According to r²SCAN+rVV10, the sodium terbium selenide NaTbSe2 (R-3m) (temperature: 600 K) has a phonon thermal conductivity along the a axis of 2.2 W m⁻¹ K⁻¹, a lattice thermal conductivity along the b axis of 2.2 W m⁻¹ K⁻¹ and a κL along c of 0.83 W m⁻¹ K⁻¹.